Crystal; Space group; Functional; Result
Pt2HfGa; P63/mmc, hexagonal; r2SCAN; "elastic constant (C11) 313 GPa; elastic constant (C12) 168 GPa; elastic constant (C13) 129 GPa; elastic constant (C33) 332 GPa; elastic constant (C44) 62.5 GPa"
Y3NiAg2In3; P-62m, hexagonal; r2SCAN; "elastic constant (C11) 134 GPa; elastic constant (C12) 51.0 GPa; elastic constant (C13) 71.5 GPa; elastic constant (C33) 91.4 GPa; elastic constant (C44) 56.2 GPa"
Sc6Ga2CO; P4/mmm, tetragonal; r2SCAN; "elastic constant (C11) 238 GPa; elastic constant (C12) 44.2 GPa; elastic constant (C13) 44.6 GPa; elastic constant (C33) 237 GPa; elastic constant (C44) 80.1 GPa; elastic constant (C66) 80.5 GPa"
SrAlSbO5; C2/c, monoclinic; r2SCAN; "elastic constant (C44) 16.4 GPa; elastic constant (C55) 95.7 GPa; elastic constant (C66) 58.8 GPa; elastic constant (C15) 62.9 GPa; elastic constant (C25) 10.5 GPa; elastic constant (C35) -14.7 GPa"
ordered Hg0.5Zn0.5S; Cm, monoclinic; r2SCAN; "elastic constant (C44) 29.5 GPa; elastic constant (C55) 24.3 GPa; elastic constant (C66) 16.9 GPa; elastic constant (C15) 2.3 GPa; elastic constant (C25) 7.1 GPa; elastic constant (C35) -10.9 GPa"
Y6RuIr5; Immm, orthorhombic; r2SCAN; "elastic constant (C11) 206 GPa; elastic constant (C12) 115 GPa; elastic constant (C13) 89.5 GPa; elastic constant (C22) 181 GPa; elastic constant (C23) 115 GPa; elastic constant (C33) 206 GPa"
Sr2AlNbO6; Fm-3m; r2SCAN; "elastic constant (C11) 315 GPa; elastic constant (C12) 119 GPa; elastic constant (C44) 128 GPa"
Bi3ScS6; P21/m; r²SCAN+rVV10; "elastic constant (C11) 60.5 GPa; elastic constant (C12) 23.7 GPa; elastic constant (C13) 36.6 GPa; elastic constant (C22) 97.7 GPa; elastic constant (C23) 32.1 GPa; elastic constant (C33) 81.8 GPa"